vdW-DF-cx run on cubic AgS2 (Pa-3), (0 0 1) surface, 12.2 Å film finished: work function φ = 5.18 eV
r2SCAN+rVV10 run on tetragonal CoSn4 (I41/acd), (0 0 1) surface, 11.5 Å film finished: work function φ = 4.51 eV
HISS run on InSiTe3, Ga substituting for Si in a sheet, 1 in 6 finished: work function φ = 5.87 eV
r²SCAN run on monoclinic Ti3Sn2N5 (C2/m), (1 0 0) surface, 5.0 Å film finished: work function φ = 3.79 eV
HSE06+D3(BJ) run on rhombohedral InSb2Te4 (R-3m), 2D sheet, 1 layer finished: work function φ = 4.63 eV
HSE run on cubic NbCr (Pm-3m), (1 1 0) surface, 4.3 Å film finished: work function φ = 4.31 eV
rVV10 run on monoclinic Ti2TaW2Mo4 (C2/m), (1 0 0) surface, 19.1 Å film finished: work function φ = 4.46 eV
GGA-PBEsol run on tetragonal HfAu5Zn4 (P4/mmm), (1 1 0) surface, 6.6 Å film finished: work function φ = 4.62 eV
LDA run on Mg4AgCu (I422), (100) surface, 16.2 Å film finished: work function φ = 3.70 eV
r2SCAN+rVV10 run on rhombohedral trinickel diselenide (R32), (10-10) surface, 6.9 Å film finished: work function φ = 5.08 eV
GGA-PBEsol run on Ir2In3, (0001) film, about 11 Å thick finished: work function φ = 4.45 eV
r²SCAN run on monoclinic ordered Hf0.5Ti0.5N (C2/m), (1 0 0) surface, 4.6 Å film finished: work function φ = 3.99 eV
r²SCAN run on monoclinic Ag3Sn4 (C2/m), (0 0 1) surface, 5.5 Å film finished: work function φ = 4.36 eV
r²SCAN run on In2Te, (100) film, about 9 Å thick (remark: doubtful) finished: work function φ = 4.16 eV
GGA-PBEsol run on RuB (ruthenium monoboride), (11-20) slab, about 7 Å thick, with Co for the outermost Ru finished: work function φ = 4.54 eV
GGA-PBEsol run on trigonal InSnBi (P3m1), (11-20) surface, 6.8 Å film finished: work function φ = 3.90 eV
GGA-PBEsol run on tetragonal SrRhGa (P4/nmm), (1 0 1) surface, 11.2 Å film finished: work function φ = 3.79 eV
MS-B86bl run on rhombohedral BaPd2Au (R-3m), (10-10) surface, 8.0 Å film finished: work function φ = 3.45 eV
LDA run on monoclinic BaAg3Sb2 (C2/m), (1 1 0) surface, 13.2 Å film finished: work function φ = 3.42 eV
GGA-PBEsol run on V (Fd-3m), (001) surface, 8.0 Å film finished: work function φ = 3.60 eV [experiment: V (Im-3m): work function 4.3 eV (bulk)]
LDA run on monoclinic HfTi2CrC4 (C2/m), (0 1 0) surface, 7.7 Å film (remark: doubtful) finished: work function φ = 4.01 eV
HSE run on rhombohedral Mn2Bi3 (R-3c), (10-11) surface, 8.5 Å film finished: work function φ = 4.11 eV
BEEF-vdW run on NbRh2Al, (110) slab, about 8 Å thick, with Ga for the outermost Al finished: work function φ = 4.63 eV
HISS run on Mo2RhNi (Pmmm), (110) surface, 6.6 Å film finished: work function φ = 5.02 eV
HSE run on Ba2IrO3 (Immm), (010) surface, 4.0 Å film (remark: doubtful) finished: work function φ = 1.51 eV
r2SCAN+SOC run on orthorhombic ordered PtGe0.5Sn0.5 (Pmmn), (1 0 0) surface, 6.0 Å film finished: work function φ = 4.71 eV
r²SCAN run on tetragonal AuCuIn (I4/mmm), (0 0 1) surface, 20.4 Å film (remark: doubtful) finished: work function φ = 4.29 eV
HISS run on LaPtGe3 (I4mm), (100) surface, 4.5 Å film finished: work function φ = 4.43 eV
r2SCAN+D3(BJ)+SOC run on rhombohedral LaYPS (R3m), (11-20) surface, 4.0 Å film finished: work function φ = 2.41 eV
HSE run on monoclinic Ba4SrAu (P21/m), (0 1 0) surface, 8.4 Å film finished: work function φ = 2.23 eV
r2SCAN+SOC run on SrCa2Mg2Ga2 (R-3m), (11-20) surface, 12.1 Å film finished: work function φ = 3.38 eV
HSEsol run on rhombohedral TiCoSi4 (R-3m), (11-20) surface, 5.4 Å film finished: work function φ = 4.57 eV